According to LDA, polar orthorhombic (Pca21) ZrO2 with Cd on 6.25% of the cation sites and compensating vacancies on 3.12% of the O sites (relaxed lattice parameters and positions (zero stress), one Zr30Cd2O62 SQS, no configurational averaging) (remark: not checked against measurements) has a calculated E_g (counting any defect levels) of 3.08 eV. According to HSE06 on r²SCAN+rVV10 geometries, polar orthorhombic (Pca21) ZrO2 with Zn on 6.25% of the cation sites and compensating vacancies on 3.12% of the O sites (stress-free, one quasi-random Zr30Zn2O62 cell, lowest unconstrained path found for polarization reversal in 32 formula units) has a calculated E_g (at the transition state) of 5.27 eV.